First-principles data

Calculations on V substituting for Cd in MgCdTe2 (R3m) (1 in 7) with PBE0 yield a calculated gap between the highest occupied and lowest unoccupied levels of 2.383 eV.

Calculations on Sc substituting for Zr (site 2 of 4) in Zr4PtPd3Si4 (Pm) (1 in 8) with DFT (r2SCAN) yield a calculated gap between the highest occupied and lowest unoccupied levels of 0.000 eV.

With DFT (PBEsol), we obtain for Zn substituting for In (site 1 of 3) in trigonal Al1 Ga2 In3 N6 (P3m1) (x_Zn = 16.7%) a calculated gap between the highest occupied and lowest unoccupied levels of 0.000 eV.

With DFT (PBEsol), we obtain for Ga substituting for Si (site 4 of 5) in orthorhombic Ge2 Si5 Sn5 (Pmm2) (on 1 of 10 sublattice sites) a calculated gap between the highest occupied and lowest unoccupied levels of 0.000 eV.